Simulation summary

PBEsol at r2SCAN's lattice predicts that a P-on-N substitution paired with a Ge-on-Ga substitution in wurtzite GaN (Cs-symmetric defect, net charge +1) has a phosphorus–germanium bond distance in the defect center of 2.180 Å.